TiRuSi [Pnma] / r2SCAN / mean phonon frequency 247 cm-1 / Debye temperature of the mean phonon frequency 475 K / widest phonon gap 52 cm-1 / zero point energy 46.0 meV/atom / isochoric specific heat at 298 K 0.370 J/(g K)
ZnMoTeO$_6$ [P2$_1$2$_1$2, no. 18] / r²SCAN+rVV10 / mean phonon frequency (Zn) 161 cm-1 / mean phonon frequency (Mo) 283 cm-1 / mean phonon frequency (Te) 183 cm-1 / mean phonon frequency (O) 432 cm-1
alpha-chromium tetrafluoride / r²SCAN+U+rVV10 / mean phonon frequency (Cr) 368 cm-1 / mean phonon frequency (F) 330 cm-1
VCl5 [P-1] / r²SCAN+rVV10 / mean phonon frequency (V) 253 cm-1 / mean phonon frequency (Cl) 185 cm-1
SrAgF5 [C2/c] / r2SCAN / mean phonon frequency (Ag) 204 cm-1 / mean phonon frequency (Sr) 137 cm-1 / mean phonon frequency (F) 242 cm-1
famatinite (Cu$_3$SbS$_4$) / r2SCAN / mean phonon frequency 185 cm-1 / Debye temperature of the mean phonon frequency 355 K / widest phonon gap 77 cm-1 / zero point energy 34.4 meV/atom / isochoric specific heat at 298 K 0.418 J/(g K)
cadmium zinc sulfide (CdZnS$_2$) [Pna2$_1$, no. 33] / r2SCAN / mean phonon frequency (Cd) 100 cm-1 / mean phonon frequency (Zn) 147 cm-1 / mean phonon frequency (S) 261 cm-1
PdP$_2$O$_7$ [P2$_1$/c, no. 14] / r2SCAN / mean phonon frequency (Pd) 269 cm-1 / mean phonon frequency (P) 619 cm-1 / mean phonon frequency (O) 532 cm-1
sodium cobalt oxide (Na$_3$CoO$_3$) [P$\bar{1}$, no. 2] / r²SCAN+U / mean phonon frequency (Na) 203 cm-1 / mean phonon frequency (Co) 258 cm-1 / mean phonon frequency (O) 376 cm-1
Sr2AuN [No. 63] / r2SCAN / mean phonon frequency (Sr) 126 cm-1 / mean phonon frequency (Au) 48 cm-1 / mean phonon frequency (N) 315 cm-1
Yb$_3$P$_6$O$_6$N$_8$ [P$\bar{3}$, no. 147] / r2SCAN / mean phonon frequency (Yb) 65 cm-1 / mean phonon frequency (P) 601 cm-1 / mean phonon frequency (O) 486 cm-1 / mean phonon frequency (N) 675 cm-1
cesium lithium niobium sulfide (Cs$_2$LiNbS$_4$) [P$\bar{1}$, no. 2] / r²SCAN+rVV10 / mean phonon frequency (Cs) 55 cm-1 / mean phonon frequency (Li) 311 cm-1 / mean phonon frequency (Nb) 222 cm-1 / mean phonon frequency (S) 210 cm-1